Sc3AlTe6 (#2), treated as non-magnetic
functional: r²SCAN+rVV10
calculated Eg^dir: 0.87 eV

CaZnSe2 (#62)
functional: r²SCAN
E_form: -1.45 eV atom⁻¹

Cr2CuAs2 (#156)
functional: r²SCAN+rVV10
average volume per atom: 15.6 Å^3/atom

Ba5CuC2O2 (Immm)
functional: r²SCAN
calculated density: 4.25 g/cc
energy above the convex hull of competing phases: 101 meV per atom
E_coh: 4.56 eV atom⁻¹
electronic density of states at the Fermi level N(EF): 0.47 per eV per atom

W7Al (#123)
functional: r²SCAN
calculated density: 17.32 g/cc
E_coh: 7.36 eV atom⁻¹
electronic density of states at the Fermi level N(EF): 0.532 per eV per atom

Lu2Cr7N9 (#12)
functional: HSE06
total magnetic moment per atom: 0.00 μB/atom

Cu2Ti2O5 (#2)
functional: r²SCAN
average volume per atom: 11.9 Å^3/atom

YFeRhSi2 (#129)
functional: r²SCAN
calculated density: 6.34 g/cc
energy above the convex hull of competing phases: 12 meV per atom
E_coh: 5.59 eV atom⁻¹
electronic density of states at the Fermi level N(EF): 0.29 per eV per atom

melanothallite (Cu2OCl2)
functional: r²SCAN+U
magnetic energy difference ΔE = E_other − EFM (lowest-energy other order): -15 meV per magnetic atom

PrZrCl7 (#2)
functional: r²SCAN+rVV10
calculated density: 3.07 g/cc
energy above the convex hull of competing phases: 64 meV per atom

HfZn3 (P-3m1)
functional: r²SCAN
K0: 113 GPa

AlTiMo3N6 (P6322)
functional: PBEsol
modulus of rigidity: 175 GPa
elastic modulus: 436 GPa

Ti5Si4 (#62)
functional: PBEsol+DMFT at 600 K with a fixed double counting
DMFT magnetic-ion character of the band-edge states (lesser of the two edge values, 0 if there is no gap or a broad band defines it): 0.00 %

In2GeO2 (#71)
functional: r²SCAN
average volume per atom: 18.5 Å^3/atom

Ba3GaTiN4 (#1)
functional: r²SCAN
total magnetic moment per atom: 0.00 μB/atom

Mg2Ti3VN6 (P2/c)
functional: r²SCAN
modulus of rigidity: 174 GPa
elastic modulus: 415 GPa